DFT results

| crystal | symmetry | case | functional | remark | ΔEB(Ir 4f) relative to Ir_Zr (q = -1) [eV] |
|---|---|---|---|---|---|
| monoclinic zirconia | P2₁/c, No. 14 | Ir replacing Zr, charge -3, atom: Ir with 4 O at 2.00 to 2.08 Å and 2 Zr at 2.68 to 2.78 Å, part of the defect | HSE06 ΔSCF on r2SCAN geometries | such values missed their lab check, which had only other elements; the frozen core may make Ir's shifts too large | -2.43 |